We ran RPBE on r2SCAN geometries on Ti migration by the vacancy mechanism in VN [P-6m2] (on V's site, paired with a vacancy of V) (remark: the same calculation in r2SCAN missed its lab check) and found that its extrinsic diffusion activation energy (fixed vacancy concentration) is 2.12 eV.
We ran r2SCAN+rVV10 on the etch step (*N)2(*NH)GaBr → the surface without it + GaBr(g) (GaBr leaving; once the site has reacted with 1 HBr) on bare GaN(10-10) (0.99 nm² cell) (remark: not checked against measurements; it's only for a move to another site) and found that its energy of reaction to the adsorbed products, before desorption is 3.48 eV.
When an O atom (bonded to 2 In and 2 Zn; 3.91 Å from the defect) at an O vacancy holding two H (charge +2; as one H on metal and a hydroxyl; the missing O was bonded to 4 In; nearest metals In at 2.1 Å, In at 2.3 Å, In at 2.3 Å, In at 2.7 Å and Zn at 3.7 Å) in amorphous InZnO_x (In/Zn = 2/1) is calculated with LAK on r2SCAN geometries (remark: such values missed their lab check; a learned potential made the glass), the ¹⁷O quadrupole coupling C_Q (eQV_zz/h) is 2.19 MHz.
We ran DD-PBE0 on HSE06 geometries on La on Zr's site next to a vacancy of O in monoclinic ZrO2 [P21/c] (charge +2, spin 1/2, on the O site with 3 Zr at a mean 2.09 Å, about C1 symmetry, nucleus: O with 3 Zr at 2.15 to 2.62 Å and 1 O at 2.43 Å, with the most spin) and found that its ¹⁷O isotropic hyperfine coupling constant is -44.1 MHz, its A_dip(¹⁷O) (A∥ = A_iso + 2A_dip) is -112 MHz, its ¹⁷O NQCC is -11.9 MHz and its net unpaired spin inside the atomic Voronoi polyhedron is 0.742 electrons.